Relaxed structures from a DFT study of an extra Ar atom in amorphous Ti35Si22N43

They can include metastable forms, forms that only their symmetry keeps from distorting, and reference structures, such as a clean host or a free molecule. Many lattices were held, and may come from another functional. Learned potentials proposed many of the starting structures, and made any amorphous part.

A cell of the glass with one added Ar atom (1 Ar, 50 N, 26 Si and 40 Ti atoms), relaxed in r2SCAN:
117
Lattice="11.0478 -0.1079 -0.0498 -0.1122 11.6351 0.0535 -0.0484 0.055 11.3222" pbc="T T T"
Si 8.077 5.793 0.018
N 3.316 6.095 0.03
N 8.713 0.753 0.206
N 3.992 10.133 0.253
Ti 5.961 3.254 0.526
N 8.181 7.471 0.485
Si 6.684 8.455 0.521
N 4.112 3.632 0.646
Si 10.798 4.706 0.758
N 5.276 1.268 1.076
Ti 3.373 1.928 1.1
N 9.073 4.829 1.11
Si 0.331 7.026 1.328
Si 3.633 5.103 1.398
Ti 9.827 8.872 1.373
Ti 9.551 0.617 1.885
Si 1.281 3.38 1.863
N 3.477 8.183 2.044
N 2.093 10.937 2.007
N 6.198 8.461 2.146
Ti 3.934 10.178 2.245
N 4.929 5.785 2.349
N 10.406 10.547 2.298
N 6.614 3.41 2.418
Ti 9.138 6.508 2.447
N 2.363 4.705 2.53
Ti 1.672 8.658 2.646
Si 4.9 7.473 2.662
Ti 5.463 1.726 2.926
N 9.795 2.264 2.889
N 8.212 -0.003 3.016
Ti 8.606 3.871 3.063
Si 0.776 11.367 3.07
N 3.56 1.93 3.174
Si 6.106 4.876 3.249
N 9.032 8.324 3.233
N 5.106 11.283 3.375
Ti 0.79 5.706 3.542
Si 0.388 1.989 3.663
Ti 7.082 8.156 3.997
Ti 9.127 10.15 4
Si 6.706 11.382 3.971
N 9.718 5.597 4.099
Ti 2.643 3.429 4.167
N 1.442 7.4 4.192
N 5.111 7.793 4.348
N 3.052 9.826 4.265
Ti 3.43 0.432 4.516
N 6.749 1.328 4.596
Ti 8.848 1.578 4.558
N 7.079 9.953 4.83
Si 1.492 10.225 5.044
N 8.516 3.427 5.089
Ti 7.74 5.286 5.117
Ti 9.59 7.54 5.093
Ti 3.231 7.765 5.137
Ti 4.945 9.767 5.063
N 1.161 4.345 5.244
Si 4.854 4.523 5.379
N 3.857 5.934 5.715
N 7.674 7.279 5.829
Ti 10.485 4.923 5.931
N 9.642 9.552 5.898
Si 5.732 1.375 5.983
Si 0.941 7.33 5.985
N 4.712 11.538 6.029
Ti 0.813 2.573 6.221
Ti 5.612 7.065 6.307
Si 9.636 11.388 6.355
Si 3.657 2.62 6.512
N 4.18 8.816 6.588
Ti 7.777 9.114 6.717
Ti 2.377 5.357 6.835
Si 1.397 0.067 6.864
Ti 8.473 3.032 7.085
N 6.967 1.436 7.224
N 10.519 3.364 7.216
Ti 0.075 9.331 7.213
Si 6.401 4.669 7.273
Ti 8.286 6.412 7.704
Ti 4.534 10.594 7.69
Si 7.559 11.551 7.745
N 6.447 10.202 7.828
Si -0.098 6.823 8.01
Ti 3.314 7.878 8.06
N 5.272 7.203 8.296
Ti 5.6 2.401 8.477
N 2.91 5.898 8.646
N 8.139 8.251 8.558
N 5.373 4.362 8.696
Si 2.132 10.202 8.65
Ti 2.939 0.995 8.876
N 4.783 0.509 8.951
Ti 10.203 4.425 8.972
Ti 6.266 8.645 9.147
N 8.245 0.193 9.243
N 8.899 2.99 9.29
Ti 7.341 4.232 9.498
N 8.744 5.762 9.728
Ar 0.366 1.73 9.808
Ti 4.778 5.973 9.796
Ti 9.483 7.801 9.889
Si -0.111 10.097 9.904
Si 8.179 1.678 10.1
Ti 1.714 6.018 10.143
N 6.587 2.359 10.246
N 0.335 4.671 10.526
Si 8.191 10.897 10.734
N 2.977 0.952 10.819
N 5.463 7.756 10.802
N 9.451 9.751 10.834
Ti 5.007 0.09 10.871
Si 1.125 8.414 10.873
N 6.73 10.062 11.022
N 6.507 5.084 11.13
Ti 3.6 8.201 11.309
Ti 2.099 10.829 11.324

A cell of the glass after its guest was taken out (50 N, 26 Si and 40 Ti atoms), relaxed in r2SCAN:
116
Lattice="11.0478 -0.1079 -0.0498 -0.1122 11.6351 0.0535 -0.0484 0.055 11.3222" pbc="T T T"
Si 8.1 5.775 0.009
N 3.322 6.127 0.033
N 8.767 0.742 0.211
N 3.962 10.219 0.206
Ti 5.947 3.254 0.507
N 8.198 7.458 0.468
Si 6.707 8.434 0.523
N 4.093 3.637 0.619
Si 10.825 4.689 0.733
N 5.191 1.228 1.008
Ti 3.289 1.923 1
N 9.097 4.816 1.101
Si 0.35 7.006 1.312
Si 3.629 5.11 1.391
Ti 9.852 8.868 1.371
Ti 9.584 0.619 1.903
Si 1.295 3.395 1.892
N 3.494 8.237 2.013
N 2.092 10.966 2.005
N 6.222 8.442 2.141
Ti 3.915 10.233 2.216
N 4.925 5.798 2.341
N 10.422 10.537 2.304
N 6.589 3.398 2.397
Ti 9.152 6.5 2.442
N 2.377 4.716 2.548
Si 4.896 7.491 2.649
Ti 1.673 8.679 2.621
Ti 5.41 1.698 2.88
N 9.803 2.275 2.899
N 8.222 0.006 3.02
N 3.54 1.94 3.146
Ti 8.59 3.864 3.053
Si 0.78 11.377 3.086
Si 6.092 4.867 3.238
N 9.034 8.319 3.227
N 5.107 11.293 3.367
Ti 0.806 5.718 3.576
Si 0.391 2.001 3.677
Ti 7.08 8.162 3.996
Ti 9.128 10.148 4.001
Si 6.708 11.398 3.966
N 9.723 5.595 4.095
Ti 2.662 3.436 4.181
N 1.439 7.435 4.177
N 5.102 7.811 4.338
N 3.05 9.852 4.28
Ti 3.415 0.453 4.536
N 6.734 1.343 4.587
Ti 8.842 1.575 4.56
N 7.076 9.963 4.826
N 8.526 3.428 5.092
Ti 7.731 5.277 5.118
Ti 9.588 7.536 5.088
Ti 3.226 7.783 5.14
Ti 4.939 9.782 5.074
Si 1.492 10.247 5.062
N 1.172 4.336 5.249
Si 4.858 4.535 5.38
N 3.853 5.946 5.707
N 7.677 7.274 5.826
Ti 10.486 4.91 5.92
N 9.641 9.546 5.901
Si 5.729 1.381 5.985
Si 0.94 7.329 5.981
N 4.694 11.548 6.047
Ti 0.841 2.568 6.242
Ti 5.614 7.064 6.29
Si 9.625 11.382 6.362
Si 3.676 2.627 6.53
N 4.193 8.822 6.598
Ti 7.776 9.107 6.72
Ti 2.38 5.361 6.835
Si 1.359 0.07 6.921
Ti 8.493 3.007 7.083
N 6.953 1.414 7.234
N 10.536 3.348 7.217
Ti 0.078 9.328 7.218
Si 6.41 4.646 7.283
Ti 8.295 6.4 7.704
Ti 4.522 10.609 7.725
N 6.434 10.193 7.838
Si 7.554 11.534 7.754
Si -0.085 6.803 8.011
Ti 3.321 7.875 8.063
N 5.276 7.158 8.282
Ti 5.612 2.367 8.52
N 8.142 8.234 8.56
N 5.389 4.329 8.707
N 2.92 5.891 8.653
Si 2.142 10.188 8.68
Ti 2.88 1.03 8.928
Ti 10.249 4.375 8.968
N 4.727 0.496 9.095
Ti 6.246 8.595 9.11
N 8.23 0.176 9.258
N 8.962 2.953 9.286
Ti 7.381 4.205 9.496
N 8.776 5.737 9.72
Ti 4.781 5.953 9.802
Ti 9.501 7.792 9.889
Si -0.122 10.144 9.89
Si 8.237 1.667 10.11
Ti 1.714 6.014 10.144
N 6.644 2.353 10.265
N 0.386 4.602 10.512
N 2.454 1.144 10.777
N 5.479 7.769 10.794
N 9.45 9.73 10.831
Si 8.229 10.898 10.751
Si 1.115 8.439 10.862
Ti 5.166 11.554 10.947
N 6.523 5.073 11.119
N 6.744 10.097 11.086
Ti 3.603 8.239 11.271
Ti 2.009 10.917 11.304
